Computed values

crystal; system; method; remark; result
an SnS-type monolayer of GeSe; at +4% strain along the armchair axis with the other axis held, in a form with the cell's two metals shifted opposite ways, on the polar form's lattice; DFT (PBEsol); not checked against measurements; total energy with respect to the polar structure 90.45 meV per 4-atom cell
amorphous Si4O5N2; reaction Si-O + HF → Si-F + H-O of one molecule with one Si-O bond, at one 1.62 Å bond picked as typical, with the attacked Si bonded to 4 O, and the leaving O to 2 Si at an angle of 131° to the bond; rev-vdW-DF2 on r2SCAN+rVV10 geometries; "barely checked against measurements; a learned potential made the glass; probably about 0.2 eV too low, to judge by coupled cluster on molecules"; "energy of the transition state with respect to the separated reactants (free molecule and glass) 0.97 eV; activation energy Ea from the lowest-energy pre-reaction state at the bond 1.42 eV"